crystal	symmetry	functional	calculated band gap E$_g$ [eV]
ZnNi$_3$Si$_2$	No. 191	LDA	0.0